* the reaction Ni(tmeda)Cl2* + Al* → Ni(tmeda)Cl* + AlCl* on Al-terminated Ni2Al3(10-11), tmeda: tetramethylethylenediamine: RPBE//rev-vdW-DF2 (remark: the barrier may be too low, as DFT didn't follow the whole path) activation barrier from reactants adsorbed at infinite separation 0.53 eV
* the reaction C2H2* + O* → CHC* + OH* on Rh(100): rev-vdW-DF2 (remark: this method missed its lab check) activation barrier from reactants adsorbed at infinite separation 1.27 eV
* reaction H2* + F* → HF* + H* on Ru/Si-terminated CsCl-type RuSi(110) precovered with 15.4 F per nm², 0.97 nm² of surface per periodic cell: r2SCAN+rVV10//rev-vdW-DF2 (remark: the same calculation in rev-vdW-DF2 missed its lab check on clean surfaces' barriers; the surface itself rearranges; the layer rearranges into a lower form than its reference; an adsorbed state may be short-lived; the layer has a lower arrangement that the search missed; the search may have missed a lower arrangement of the layer; may include a further rebuilding of the surface; the layer is metastable) activation barrier from reactants adsorbed at infinite separation 0.66 eV, activation energy of the reverse reaction from the separately adsorbed products 1.18 eV
* Si3H8* + Cl* → SiH3SiH2SiH2* + HCl* step on the (111) surface of NiSi, Ni/Si-terminated and precovered with 6.9 Cl per nm², 1.16 nm² of surface per periodic cell: optB88-vdW//rev-vdW-DF2 (remark: the same calculation in rev-vdW-DF2 missed its lab check on clean surfaces' barriers; an adsorbed state may be short-lived; the layer rearranges into a higher form than its reference, and a lower one may exist; the surface itself rearranges) activation barrier from reactants adsorbed at infinite separation 1.43 eV
* reaction Ir(MeCp)(chd)* + O* → Ir(chd)* + cyclo[C(CH3)(O)CHCHCHCH]* on Ir(111) precovered with 7.4 O per nm², 1.61 nm² cell, chd: 1,3-cyclohexadiene: optB88-vdW//rev-vdW-DF2 (remark: the same calculation in rev-vdW-DF2 missed its lab check on clean surfaces' barriers; an adsorbed state may be short-lived; the path may rise further; only an estimate, as no saddle converged) activation barrier from reactants adsorbed at infinite separation 1.87 eV
* chlorine-assisted abstraction CH3CH2OH* + Cl* → CH3CH2O* + HCl* on Mo(110) precovered with 8.0 Cl per nm², 1.12 nm² of surface per periodic cell: optB88-vdW//rev-vdW-DF2 (remark: the same calculation in rev-vdW-DF2 missed its lab check on clean surfaces' barriers; the layer rearranges into a higher form than its reference, and a lower one may exist; the barrier may be too high, as the path starts above the reactants' lowest state) activation barrier from reactants adsorbed at infinite separation 1.41 eV
* reaction Pt(MeCp)(CH3)3* + H* → Pt(CH3)3* + MeCpH* on Pt(111), MeCpH: 1-methylcyclopentadiene: r2SCAN+rVV10//rev-vdW-DF2 (remark: the same calculation in rev-vdW-DF2 missed its lab check; only an estimate, as no saddle converged) activation barrier from reactants adsorbed at infinite separation 0.72 eV
* the reaction Ti(N(CH3)2)2Cl2* + H* → Ti(N(CH3)2)2Cl* + HCl* on Al-terminated Al3Ti(110) precovered with 17.1 H per nm², 1.4 nm² cell: optB88-vdW//rev-vdW-DF2 (remark: the same calculation in rev-vdW-DF2 missed its lab check on clean surfaces' barriers; the layer rearranges into a higher form than its reference, and a lower one may exist; the search may have missed a lower arrangement of the layer; only an estimate, as no saddle converged) activation barrier from reactants adsorbed at infinite separation 2.37 eV, E_TS(covered) − E_TS(clean), both relative to the gas phase 1.28 eV
* I abstraction from ZrI4* by adsorbed Al(CH3CH(CH2)CH3)2, giving Al(CH3CH(CH2)CH3)2I* and ZrI3*, on D023-structured ZrAl3(110) with Al termination: RPBE//rev-vdW-DF2 (remark: close to its periodic image, so may depend on the cell's size) activation barrier from reactants adsorbed at infinite separation 0.76 eV
* AlH(CH3)2Cl* + RuCl3* → Ru(CH3)Cl3* + AlH(CH3)Cl* step on the (110) surface of RuAl with mixed Al/Ru termination: RPBE//rev-vdW-DF2 (remark: only an estimate, as no saddle converged) activation barrier from reactants adsorbed at infinite separation 0.47 eV
* adsorbed WBr5 reacting with adsorbed Si to give adsorbed WBr4 plus adsorbed SiBr on the Si-terminated (112) surface of tetragonal WSi2 precovered with 14.5 Si per nm², 1.24 nm² of surface per periodic cell: r2SCAN+rVV10//rev-vdW-DF2 (remark: the same calculation in rev-vdW-DF2 missed its lab check on clean surfaces' barriers; it may split as it lands; the surface itself rearranges; the search may have missed a lower arrangement of the layer; only an estimate, as no saddle converged) activation barrier from reactants adsorbed at infinite separation 1.53 eV
* Co(tmeda)Cl2(ads) + Si(ads) → Co(tmeda)Cl(ads) + SiCl(ads) on Co(0001), tmeda: tetramethylethylenediamine: rev-vdW-DF2 (remark: this method missed its lab check; a bond is so stretched that an adsorbate may be little more than its pieces; close to its periodic image, so may depend on the cell's size; only an estimate, as no saddle converged; further bonds break past the saddle) activation barrier from reactants adsorbed at infinite separation 0.47 eV
* reaction Co(iPr-amd)* + H* → Co* + HiPr-amd* on Co/Si-terminated CoSi2(110), HiPr-amd: N,N'-diisopropylacetamidine, iPr-amd: N,N'-diisopropylacetamidinate: r2SCAN+rVV10//rev-vdW-DF2 (remark: the same calculation in rev-vdW-DF2 missed its lab check) activation barrier from reactants adsorbed at infinite separation 1.12 eV
* reaction HfCp2Cl2* + H* → HfCp2Cl* + HCl* on Hf/N-terminated HfN(100): optB88-vdW//rev-vdW-DF2 (remark: the same calculation in rev-vdW-DF2 missed its lab check; only an estimate, as no saddle converged; a reactant or product has no intact minimum) activation barrier from reactants adsorbed at infinite separation 2.29 eV
* elementary step *Al(CH3)3 + *WBr5 → *Al(CH3)3Br + *WBr4 on the W(110) surface: r2SCAN+rVV10//rev-vdW-DF2 (remark: the same calculation in rev-vdW-DF2 missed its lab check; only an estimate, as no saddle converged; the top lies below the separated reactants or products) activation barrier from reactants adsorbed at infinite separation -0.29 eV
* the reaction Al(C2H5)* + H* → Al* + C2H6* on Al/Cu-terminated η2-CuAl(001) (axes b < c < a): r2SCAN+rVV10//rev-vdW-DF2 (remark: the same calculation in rev-vdW-DF2 missed its lab check; a lower minimum lies just before the saddle) activation barrier from reactants adsorbed at infinite separation 1.14 eV
* the reaction Mo(OH)Cl4* + H* → MoCl4* + H2O* on Mo/N-terminated β-Mo2N(001): rev-vdW-DF2 (remark: this method missed its lab check; only an estimate, as no saddle converged) activation barrier from reactants adsorbed at infinite separation 1.81 eV
* adsorbed MoOCl4 reacting with adsorbed Si to give adsorbed MoOCl3 plus adsorbed SiCl on the Si-terminated (112) surface of tetragonal MoSi2 precovered with 16.9 Si per nm², 1.24 nm² of surface per periodic cell: rev-vdW-DF2 (remark: this method missed its lab check on clean surfaces' barriers; the surface itself rearranges; the layer rearranges into a lower form than its reference; the layer has a lower arrangement that the search missed; the barrier may be too high, as the path starts above the reactants' lowest state; the barrier may be too low, as DFT didn't follow the whole path; DFT didn't follow the whole path) activation barrier from reactants adsorbed at infinite separation 1.33 eV
* reaction Ru(PhEt)(chd)* + O* → Ru(cyclo[CH2CHCHCHCHCH])(PhEt)* + OH* on Ru(10-11), PhEt: ethylbenzene, chd: 1,3-cyclohexadiene: rev-vdW-DF2 (remark: this method missed its lab check; an adsorbed state has a lower form, perhaps behind a barrier; a lower path, on which other bonds change too, may exist) activation barrier from reactants adsorbed at infinite separation 2.08 eV
* reaction Ti(CH3)2* + H* → Ti(CH3)* + CH4* on Si/Ti-terminated C54-TiSi2(131) (axes a < b < c): RPBE//rev-vdW-DF2 (remark: the saddle is only one stage's, and another may be higher; DFT didn't follow the whole path) activation barrier from reactants adsorbed at infinite separation 1.38 eV
* the reaction cyclo[CCH(O)CHCHCH]* + O* → cyclo[C(O)CCHCHCH]* + OH* on Cu(111): optB88-vdW//rev-vdW-DF2 (remark: the same calculation in rev-vdW-DF2 missed its lab check) activation barrier from reactants adsorbed at infinite separation 0.62 eV
* surface reaction AlF(ads) + H(ads) → Al(ads) + HF(ads) on Al-terminated NiAl(100): rev-vdW-DF2 (remark: this method missed its lab check; freeing the products takes more than this barrier; a much lower path may exist; probably too high; only an estimate, as no saddle converged; a reactant or product has no intact minimum) activation barrier from reactants adsorbed at infinite separation 2.11 eV
* surface step NiCl2* + Si* → NiCl* + SiCl* on the (111) face of nickel: optB88-vdW//rev-vdW-DF2 (remark: the same calculation in rev-vdW-DF2 missed its lab check; the saddle is only one stage's, and another may be higher; a lower minimum lies just before the saddle; DFT didn't follow the whole path) activation barrier from reactants adsorbed at infinite separation 0.20 eV
* reaction Si3H8* + F* → SiH3SiH2SiH2* + HF* on Si-terminated MnP-type RhSi(011) (axes b < a < c) precovered with 10.1 F per nm², 1.58 nm² of surface per periodic cell: RPBE//rev-vdW-DF2 (remark: the surface itself rearranges; the layer rearranges into a lower form than its reference; the layer has a lower arrangement that the search missed; may include a further rebuilding of the surface; only an estimate, as no saddle converged) activation barrier from reactants adsorbed at infinite separation 2.42 eV